Calculated properties

Calculations on an H atom (neighbours Ga at 1.64 Å (which has 3 O), In at 1.98 Å (4 O); nearest O at 2.64 and 2.73 Å) at an O vacancy holding two H (charge 0; as two H on metals; the missing O was bonded to 2 In and 1 Ga; nearest metals Ga at 1.7 Å, In at 2.0 Å, In at 2.4 Å, Ga at 3.3 Å and Zn at 3.8 Å) in amorphous InGaZnO4 of low density (4.75 g/cm³) with HSE06 on r2SCAN geometries (remark: such values missed their lab check, which had only other elements; a learned potential made the glass) yield a ²H quadrupolar coupling constant (C_Q) of 0.085 MHz and an asymmetry parameter η of the electric field gradient tensor of 0.03.